First-principles data

We ran r²SCAN on BaFeRhAs2 (I-4m2) and found that its cell volume per atom is 20.6 Å³ per atom. We ran r²SCAN on AgCuIn2Bi2 (F222) and found that its cell volume per atom is 23.6 Å³ per atom. We ran r²SCAN on Al7BSb8 (Imm2) and found that its cell volume per atom is 29.5 Å³ per atom. We ran PET-OMat-S (machine-learned potential) on Mg4GaPb (P4/mmm) and found that its cell volume per atom is 25.2 Å³ per atom. We ran r²SCAN on YMn2Ga4 (I4/mmm) and found that its cell volume per atom is 16.7 Å³ per atom. We ran PET-OMAD-S (machine-learned potential) on Ca4Zn2N2BiSb (I4/mmm) and found that its cell volume per atom is 19.6 Å³ per atom. We ran GGA-PBEsol on PdNiGe (P21/m) and found that its cell volume per atom is 13.3 Å³ per atom. We ran r²SCAN on Cu2ZnAl2 (Pmmn) and found that its cell volume per atom is 14.4 Å³ per atom.